{"compound": "Ti3MnPd4", "space_group": "P4/mmm, no. 123", "system": "neutral Mn on the Ti site (Mn_Ti) (8-fold site), 32-atom supercell, referenced to the pure elements", "method": "SevenNet-0 (machine-learned potential)", "formation energy [eV]": 0.92}
{"compound": "Pb7SeTe6", "space_group": "I4/mmm, no. 139", "system": "neutral Pb monovacancy (V_Pb) (site 3 of 4), 28-atom supercell, referenced to the pure elements", "method": "vdW-DF2", "remark": "doubtful: it includes the strain energy of another functional's geometry", "formation energy [eV]": 1.84}
{"compound": "Hf7ZrN8", "space_group": "P-1", "system": "neutral Hf vacancy (site 1 of 4), 32-atom cell, from the pure elements", "method": "DFT-HSE06", "remark": "doubtful: it includes the strain energy of another functional's geometry", "formation energy [eV]": 1.56}
{"compound": "NaAgIn2Te4", "space_group": "I-4, no. 82", "system": "neutral Ag on the In site (Ag_In) (site 2 of 2), 32-atom supercell, referenced to the pure elements", "method": "r2SCAN+D4", "remark": "doubtful: it includes the strain energy of another functional's geometry", "formation energy [eV]": 2.34}
{"compound": "Li2PbGeS3Se", "space_group": "Cm, no. 8", "system": "neutral Se on the Pb site (Se_Pb), 32-atom supercell, referenced to the pure elements", "method": "MACE-MPA-0 (machine-learned potential)", "formation energy [eV]": 2.14}
{"compound": "RbZn2BO3Br2", "space_group": "R32, no. 155", "system": "neutral Zn on the Br site (Zn_Br), 36-atom supercell, referenced to the pure elements", "method": "r2SCAN+D3(BJ)-ATM", "remark": "doubtful: it includes the strain energy of another functional's geometry", "formation energy [eV]": 4.89}
{"compound": "Ti6IrGe2", "space_group": "P-62m, no. 189", "system": "neutral Ge monovacancy (V_Ge), 27-atom supercell, referenced to the pure elements", "method": "PET-OMAD-S (machine-learned potential)", "formation energy [eV]": 3.53}
{"compound": "La2Ni3P4", "space_group": "P-4m2", "system": "neutral La vacancy, 36-atom cell, from the pure elements", "method": "DFT-r2SCAN", "formation energy [eV]": 5.04}
{"compound": "Lu4B3C4", "space_group": "P2/m, no. 10", "system": "neutral C monovacancy (V_C) (site 1 of 2), 44-atom supercell, referenced to the pure elements", "method": "DFT-r2SCAN", "remark": "doubtful: it includes the strain energy of another functional's geometry", "formation energy [eV]": 1.30}
{"compound": "CdZn3Sn2O8", "space_group": "R-3m, no. 166", "system": "neutral Li interstitial (Li_i), 28-atom supercell, referenced to the pure elements", "method": "PET-OMat-S (machine-learned potential)", "formation energy [eV]": -0.78}
{"compound": "La2Rh4Ga3Al", "space_group": "P-4m2, no. 115", "system": "neutral Al on the Rh site (Al_Rh) (site 1 of 3), 30-atom supercell, referenced to the pure elements", "method": "MACE-MPA-0 (machine-learned potential)", "formation energy [eV]": 0.93}
{"compound": "Sc2CrSbO8", "space_group": "Cmmm, no. 65", "system": "neutral Sb on the Sc site (Sb_Sc), 24-atom supercell, referenced to the pure elements", "method": "DFT-r2SCAN", "remark": "doubtful", "formation energy [eV]": 3.64}
{"compound": "Sr2LaInTe4", "space_group": "P2/m", "system": "neutral In vacancy, 32-atom cell, from the pure elements", "method": "r2SCAN+D3(BJ)-ATM", "remark": "doubtful: it includes the strain energy of another functional's geometry", "formation energy [eV]": 0.64}
{"compound": "TaAl2C2", "space_group": "P63/mmc, no. 194", "system": "neutral B interstitial (B_i), 40-atom supercell, referenced to the pure elements", "method": "DFT-PBEsol", "formation energy [eV]": 1.68}
{"compound": "InGa4P4As", "space_group": "R3m, no. 160", "system": "neutral P on the Ga site (P_Ga) (site 4 of 4), 30-atom supercell, referenced to the pure elements", "method": "DFT-r2SCAN", "formation energy [eV]": 3.06}
{"compound": "MgPb2SnS4", "space_group": "P-1, no. 2", "system": "neutral Mg self-interstitial (Mg_i), 32-atom supercell, referenced to the pure elements", "method": "DFT-HSE06", "remark": "doubtful: it includes the strain energy of another functional's geometry", "formation energy [eV]": 1.13}